Calculated properties

When an Al_Hf-N_O pair in monoclinic HfO2 (charge +1, spin 1/2, on the O site with 3 Hf at a mean 2.08 Å, about C1 symmetry, nucleus: Hf with 6 O at 2.06 to 2.24 Å and 1 N at 2.14 Å, 2.14 Å from the atom with the most spin) is calculated with HSE06 (remark: this charge is never the stable one), the net spin on the atom (in its Voronoi cell) is -0.009 electrons, the net p spin on the atom (in its PAW sphere) is -0.001 electrons and the net d spin on the atom (in its PAW sphere) is -0.011 electrons.

We ran HSE06 on B_C in 4H-SiC (#186) (4H polytype, charge 0, spin 1/2, on the quasi-cubic site of C, about C1 symmetry, nucleus: Si with 3 C at 1.89 to 1.90 Å and 1 B at 1.92 Å, 1.92 Å from the atom with the most spin, mean of 2 alike) and found that its net spin on the atom (in its Voronoi cell) is 0.002 electrons, its net s spin on the atom (in its PAW sphere) is -0.002 electrons, its net p spin on the atom (in its PAW sphere) is -0.005 electrons and its net d spin on the atom (in its PAW sphere) is 0.006 electrons.

We ran HSE06 on Y_i in Si (charge 0, spin 3/2, about Td symmetry, nucleus: Si with 4 Si at 2.35 Å, 5.97 Å from the atom with the most spin, mean of 12 alike) (remark: the ground state is unsure; probably depends on the cell's size) and found that its net spin on the atom (in its Voronoi cell) is 0.009 electrons, its net s spin on the atom (in its PAW sphere) is 0.002 electrons and its net p spin on the atom (in its PAW sphere) is 0.001 electrons.

When Se on O's site in α-quartz SiO2 (P3221) (charge +1, spin 1/2, about C1 symmetry, nucleus: Se with 2 Si at 2.28 to 2.30 Å, part of the defect and with the most spin) is calculated with PBEsol on HSE06 geometries, the net spin on the atom (in its Voronoi cell) is 0.731 electrons.

We ran HSE06 on P on Si's site next to P on Si's site in β-Si3N4 (P63/m) (charge -1, spin 1/2, about C1 symmetry, nucleus: Si with 4 N at 1.73 to 1.75 Å, 2.88 Å from the atom with the most spin) (remark: this charge is never the stable one) and found that its net spin on the atom (in its Voronoi cell) is 0.016 electrons, its net s spin on the atom (in its PAW sphere) is 0.003 electrons, its net p spin on the atom (in its PAW sphere) is 0.005 electrons and its net d spin on the atom (in its PAW sphere) is 0.003 electrons.

We ran HSE06 on interstitial N in HfZrO4 (Pc) (polar orthorhombic phase, Hf and Zr in alternate (001) planes, charge -2, spin 1/2, about C1 symmetry, nucleus: Hf with 7 O at 2.06 to 2.35 Å and 1 N at 2.46 Å, 2.46 Å from the atom with the most spin) (remark: this charge is never the stable one) and found that its net spin on the atom (in its Voronoi cell) is 0.034 electrons, its net s spin on the atom (in its PAW sphere) is 0.001 electrons, its net p spin on the atom (in its PAW sphere) is 0.003 electrons and its net d spin on the atom (in its PAW sphere) is 0.024 electrons.

When H_i in GaP (charge 0, spin 1/2, about C3v symmetry, nucleus: P with 4 Ga at 2.36 Å, 5.96 Å from the atom with the most spin, mean of 3 alike) is calculated with r²SCAN on HSE06 geometries (remark: this charge is never the stable one), the net spin on the atom (in its Voronoi cell) is 0.013 electrons.

When a H_i-O_i pair in zinc blende Si0.5Ge0.5 (an ordered alloy, charge 0, spin 1/2, about Cs symmetry, nucleus: Si with 1 H at 1.52 Å, 1 O at 1.63 Å and 2 Ge at 2.35 Å, 3.13 Å from the atom with the most spin) is calculated with r²SCAN on HSE06 geometries (remark: this charge is never the stable one), the net spin on the atom (in its Voronoi cell) is 0.038 electrons.

When a vacancy of As next to interstitial H in zinc-blende GaAs (F-43m) (charge -1, spin 1/2, about C1 symmetry, nucleus: Ga with 1 H at 1.58 Å and 3 As at 2.44 to 2.47 Å, 3.92 Å from the atom with the most spin) is calculated with DD-PBE0 on HSE06 geometries (remark: this charge is never the stable one), the net spin on the atom (in its Voronoi cell) is 0.014 electrons.

We ran r²SCAN on HSE06 geometries on a C_N-V_N pair in sinoite (Si2N2O) (charge -1, spin 1/2, about C1 symmetry, nucleus: Si with 1 O at 1.62 Å and 3 N at 1.70 to 1.72 Å, 2.95 Å from the atom with the most spin) and found that its net spin on the atom (in its Voronoi cell) is 0.012 electrons.